Calculations on an F atom (bonded to B) of intact adsorbed BF3 on bare monoclinic HfO2(001) (coverage 0.95 per nm²) with r2SCAN+rVV10 (remark: the surface is metastable, as it has a lower form; partly dissociated, with a bond stretched by over 18%; at best metastable, as a reacted form is lower; a bond of the surface opens) yield a bond length F-B of 1.32 Å and a height above the adsorbate-free surface's top heavy atom of 2.3 Å.

With RPBE//r2SCAN+rVV10, we obtain for the etch step (*Ge)2(*SiF)GeF → the surface without it + GeF2(g) (GeF2 leaving, with its neighbour's F; once the site has reacted with 1 F2) on bare (100) surface of Si0.5Ge0.5, p(2×2) reconstructed with tilted dimers (cell area 1.22 nm²) (remark: not checked against measurements; for the first to leave a perfect terrace; it's only for a move to another site; one random arrangement of the alloy; other bonds change too) a reaction energy (to the adsorbed products, before desorption) of 3.05 eV.